Task: estimate the r2SCAN result for the (100) face of C49 hafnium disilicide in Cmcm, No. 63 (7.3 Å film).
Answer: work function 4.68 eV
As measured, HfSi2 (Cmcm) has a work function of 4.51 eV (298 K).

Q: What does PBE give for a neutral Sn-on-Si antisite defect (Sn_Si) (next to 3 Si and 1 Sn) in rhombohedral SnSi3 in R3m, No. 160 (28-atom cell)?
A: The calculated widest gap near the Fermi level is 0.248 eV and the calculated gap between filled and empty levels is 0.248 eV.

Q: What does HSE06@PBE give for monoclinic InGaSe2 in Pm, No. 6?
A: The calculated smallest direct gap is 1.127 eV.

Task: estimate the r2SCAN+D3(BJ)-ATM result for Al4GaP5 in Cm.
Answer: calculated band gap 1.87 eV

Task: estimate the PBE result for the (100) surface of In4GaSb5 in I-4m2 (7.0 Å film).
Answer: ionization potential 4.56 eV

Task: estimate the PBEsol result for substitutional F on the O site (F_O) (site 1 of 2) in tetragonal Cs3TaO8 in I-42m, No. 121 (1 in 16).
Answer: net spin moment of the cell 1 μB and largest spin moment on one atom 0.392 μB

Q: What does LDA give for P substituting for O (site 1 of 2) in HfThSi2O8 in I-4m2 (1 in 24)?
A: The net spin moment of the cell is 1 μB and the largest spin moment on one atom is 0.297 μB.

Task: estimate the r2SCAN+D3(BJ) result for a 2D slab of tolbachite (copper(II) chloride) (2 layers).
Answer: largest spin moment on one atom 0.564 μB

Task: estimate the PBE+D3 result for a neutral Cu interstitial (Cu_i) in rhombohedral lanthanum oxyfluoride (24-atom cell).
Answer: calculated widest gap near the Fermi level 1.861 eV and calculated gap between filled and empty levels 0.261 eV

Q: What does TPSS give for a 2D slab of BN (boron nitride)?
A: The electron affinity is 0.98 eV.

Task: estimate the PBEsol result for tetragonal Pb2Sn2Te3Se in I4/mmm, No. 139.
Answer: energy of formation -0.34 eV per atom

Task: estimate the HSE06@PBE result for the (100) face of orthorhombic SrI2 (strontium iodide) in Pnma, No. 62 (18.9 Å film).
Answer: calculated band gap 4.75 eV